First-principles data

HSE06-D3(BJ)//r2SCAN+rVV10 predicts that the reaction SiH2(g) + H* → SiH3* (insertion in a surface bond) at a surface Ge atom on H-covered Ge(001)-2×1 (2.56 nm² cell) (remark: not checked against measurements; a structure isn't fully relaxed) has an energy of the product relative to the separated reactants of -3.16 eV.
ωB97X-D3(BJ) gives the reactant complex of the gas-phase protolysis SiHCl3 + N2H4 → SiHCl2NHNH2 + HCl (singlet) a length of the Si–Cl bond that is cleaved in the reaction of 2.10 Å, a Mayer bond order of the reaction's scissile Si–Cl bond of 1.05, a length of the H–N bond that is cleaved in the reaction of 1.02 Å, a Mayer bond order of the reaction's scissile H–N bond of 0.98, a Si-N internuclear distance for the bond formed in going from reactants to products of 2.03 Å and a Mayer bond index of the Si-N bond that the reaction creates of 0.70.
RPBE + defect scattering theory gives orthorhombic Al6Re [No. 63] (remark: not checked against measurements; this defect holds the excess only below a site fraction of about 9e-05 at 400 °C; only the initial slope, as a whole at.% may add far less) a ρ0 per at.% excess Al (dilute limit, Re vacancies) of 111 μΩ-cm.
PBE0-D3(BJ) predicts that the gas-phase reaction GeEtCl3 → GeEtCl2 + Cl has a DH_298 (bond dissociation enthalpy) of 385.7 kJ mol⁻¹ and a reaction entropy change at 298 K, 1 bar of 140 J/(mol K).
r2SCAN on r2SCAN+rVV10 geometries gives a C atom (bonded to 3 H and B; C-B 1.64 Å) of intact adsorbed BMe3 on O-precovered Ru(0001) (0.25 ML, hcp sites, 2×2) (0.99 nm⁻² coverage) a Bader charge on C in the ground state of -0.54 e, a Bader atomic charge q(C) in the core-hole final state, hole charge counted of -1.31 e and an adsorbate Bader electron gain in the core-hole state (overstates charge transfer) of 0.37.
HSE06//r2SCAN+rVV10 predicts that the removal of one surface atom as SO2(g) on O/ML-MoS2 at 5.7 O per nm² (A = 1.40 nm² per surface cell) (remark: not checked against measurements; a rebuilt layer, which a real surface needn't reach; an upper bound) has a lowest removal energy found among the sites, with any ligands supplied by the surface of 1.12 eV.
DFT-r2SCAN predicts that Co at the Σ11 (332)[1-10] symmetric tilt grain boundary of fcc Cu (solute coverage of one atom per 1.20 nm²) (remark: not checked against measurements) has an energy change on moving the solute from a substitutional site in bulk Cu to its most stable site on either fracture surface of 0.00 eV.
CCSD(T)//ωB97X-D3(BJ) predicts that the electron-attachment-induced fragmentation of vapor-phase CrOF into CrO⁻ and neutral F (remark: not checked against measurements; some of this molecule's thresholds have a large triples correction; a ground state's spin is unsure) has a thermochemical threshold at 0 K of 4.68 eV.
RPBE//rev-vdW-DF2 gives Al(CH3)2F adsorbed on Rh(111) (remark: the same calculation in rev-vdW-DF2 missed its lab check; some starts fell apart, so it may be short-lived) an adsorption energy E_ads (negative = bound) of -0.71 eV and a reaction energy to form it from solid aluminum and gaseous CH4, HF and H2 of -0.67 eV.
ωB97M-V/SMD//B3LYP-D4 with 12 explicit outer waters gives [MoOCl2(H2O)3](aq) (six-coordinate octahedral, total spin 0) a net intrinsic atomic orbital charge of the outer-sphere water molecules of 0.26 e.
DFT-r2SCAN gives As on O's site in monoclinic HfO2 [P21/c] (on the O site with 4 Hf neighbours at a mean 2.20 Å, net spin 0 μB at charge +3 and 1 μB at charge +2, in a metastable form at charge +2) (remark: it has rearranged away from the named sites; one charge is never the lowest (negative U); such values missed their lab check) a structural relaxation energy of the q = +3 state from the atomic positions of the q = +2 state of 1.83 eV, a mean number of phonons emitted (Huang–Rhys factor) on relaxing in charge state +3 from the charge +2 geometry of 46, an effective phonon energy ħΩ in charge state +3, along the +3/+2 configuration coordinate of 36 meV and an effective phonon energy ħΩ in charge state +2, along the +3/+2 configuration coordinate of 24 meV.
LC-ωPBE-D3(BJ)/SMD//B3LYP-D4 with no outer waters predicts that the aqueous conversion of [Ce(H3SiO4)(H2O)7]²⁺ (dodecahedral, doublet, ligand bound by 1 O, protonated at O ×3) to [Ce(H3SiO4)(H2O)6]²⁺ (capped trigonal prismatic, doublet, ligand bound by 1 O, protonated at O ×3) (balanced by liquid water; ligand, in any protonation state: silicate) (remark: not checked against measurements) has a change in standard Gibbs free energy at 25 °C of 0.4 kJ mol⁻¹.
CCSD(T)//ωB97X-D3(BJ) predicts that the gas-phase dissociative ionization e⁻ + Sc(OMe)2 → Sc(OMe) + OCH3⁺ (rearranged) + 2 e⁻ (remark: not checked against measurements; spin-contaminated) has a thermochemical threshold at 0 K of 11.78 eV.
PBE0-D3(BJ) gives gaseous Cu(nacnac)(C2H4) (nacnac: N,N'-dimethyl-2,4-pentanediiminato) a μ of 0.20 D, an ε_HOMO of -5.12 eV, a theoretical HOMO–LUMO gap of 4.92 eV, a vibrational zero-point energy of 651.9 kJ mol⁻¹, a standard absolute molar entropy, 298 K of 491 J/(mol K) and a harmonic wavenumber of the most intense infrared absorption of 1544 1/cm.
r2SCAN+rVV10 gives a short-circuited thin-film capacitor of (001)-oriented P4mm BaTiO3 contacted by the RuO2 planes of two SrRuO3(001) electrodes (17 cation planes thick, ending in BaO, cubic perovskite SrRuO3 strained to fit the film, abrupt single-domain model, with La in place of all the outermost cations at its top interface, polarized away from the top interface, reached by spontaneous reversal from the opposite polarity, at the interface that the polarization points away from) (remark: not checked against measurements) an areal number density of film La to electrode Ru contacts of 25.4 per nm², a minimum distance between La in the film and Ru in the electrode of 3.39 Å, an average La(film)–Ru(electrode) contact distance of 3.39 Å, an areal number density of film La to electrode Sr contacts of 6.4 per nm², a minimum distance between La in the film and Sr in the electrode of 3.97 Å and an average La(film)–Sr(electrode) contact distance of 3.97 Å.
r2SCAN+rVV10//rev-vdW-DF2 gives CCHCHCHC(ads) on TaSi2(10-12) with Si termination (remark: the same calculation in rev-vdW-DF2 missed its lab check) a formation energy ΔEf with respect to gaseous CH4 and H2 of 6.07 eV.
DFT-PBEsol predicts that the Si_Hf substitution in the W(110)/amorphous HfO2/W(110) sandwich containing 6.2 extra O per nm² (7-fold O-coordinated site in a-HfO2, 3.2 Å from the electrode's outermost plane at interface 1, 8.8×10¹³ cm⁻²) (remark: one site in one model; includes a wider rearrangement of the stack; not checked against measurements) has an E^f (electrode Fermi level, μ_Si from Si, μ_Hf from hcp Hf) of 3.02 eV.
r2SCAN+rVV10 gives the reaction Si-O + HBr → Si-Br + H-O of one molecule with one Si-O bond in amorphous SiO2 (at one 1.61 Å bond picked as typical, with the attacked Si bonded to 4 O, and the leaving O to 2 Si at an angle of 158° to the bond, in the product) (remark: a learned potential made the glass) a QTAIM charge of the attacked Si center of 3.14 e, a Bader charge q(O) of the leaving atom of -1.46 e, an atoms-in-molecules (AIM) net charge of the molecule's bromine of -0.68 e and a QTAIM charge of the transferred H atom of 0.64 e.
LAK on r2SCAN geometries gives an O atom (bonded to 3 Ga at 1.89 to 1.91 Å) in amorphous In-Ga-Zn oxide (In:Ga:Zn = 1:1:2) (defect-free, quenched sample 2) (remark: such values missed their lab check; a learned potential made the glass) a ¹⁷O C_Q of 5.19 MHz.
ωB97M-V//ωB97X-D3(BJ) gives gaseous Ru(NH2)3 (name: triamidoruthenium) (remark: not checked against measurements) a vertical ionization potential of 8.01 eV, an electron affinity at the fixed neutral geometry of 0.55 eV, an adiabatic electron affinity of 0.65 eV and an E(neutral) − E(anion) at the anion's equilibrium geometry of 0.57 eV.
r2SCAN+rVV10 predicts that the (100) surface of antipolar orthorhombic (Pbca) ZrO2 (long axis a, with water at a chemical potential of -1.0 eV from a free molecule's energy at 0 K, lowest termination found) (remark: not checked against measurements) has a water coverage of 7.5 H2O per nm².
rev-vdW-DF2 gives S substituting for Ni at the coincidence interface of Pnma NiSi(010) with two sheets of graphene (interfacial area of 1.13 nm² per solute, 4:21 surface-cell matching, rotated 12.6°, strains of 2.4% and 1% applied to the graphene) (remark: the same calculation in r2SCAN missed its lab check; an idealized interface, with no sites tried inside the graphene) a free-surface minus interface segregation energy per solute atom (Rice-Wang, negative = embrittling), with the solute on the NiSi fracture surface of -0.49 eV.
DLPNO-CCSD(T)/CBS//B3LYP-D4 plus ωB97M-V/SMD solvation predicts that the HF-aided reaction of Si(NH2)3-NH2 (SiN cluster model) with liquid water to break the Si-N bond (plus 3 explicit H2O, etchant conc. 1 M, proceeding associatively) (remark: this method missed its lab check) has a reactant-complex free energy at 25 °C, referenced to the free reactants of 7.1 kJ mol⁻¹, a free energy of the Si–O bond-forming transition state TS1 relative to the isolated reactants at 25 °C of 29.0 kJ mol⁻¹, a free energy of intermediate 1 (adduct) at 25 °C with respect to the separated reactants of -3.1 kJ mol⁻¹, a relative free energy at 25 °C of the adduct formed as the second intermediate, with the sum of the isolated reactants set to zero of 0.0 kJ mol⁻¹, a ΔG(TS2, 2 H transfers) vs. separated reactants at 25 °C of 18.1 kJ mol⁻¹ and a relative Gibbs energy of intermediate 3 (adduct, 25 °C, separated reactants = 0) of -4.4 kJ mol⁻¹.
DFT-r2SCAN gives an In atom (bonded to 6 O; 3.86 Å from the defect) at an O vacancy holding one H (charge -1; as H on metal; the missing O was bonded to 1 In, 1 Ga and 1 Zn; nearest metals Zn at 2.0 Å, In at 2.1 Å, Ga at 2.2 Å, Ga at 2.6 Å and Ga at 2.9 Å) in amorphous InGaZnO4 (remark: not checked against measurements; a learned potential made the glass; it may ionize in a larger cell; metals trap two of the electrons, and in HSE06 such forms are almost never as stable as charge +1; without the cell's charged background, about 0.2 eV higher per unit of positive charge; with the core hole its sign may differ) an In 1s XPS binding energy shift (initial-state approximation) referenced to the mean of all In sites in the defect-free film of 0.21 eV and an initial-state chemical shift of the In 1s XPS binding energy from the same atom's defect-free value of -0.10 eV.